Simulation summary

Calculations on B4PAsSb2 (Pmm2) (at 6 GPa) with PBEsol yield an atomic volume of 14 Å³/atom.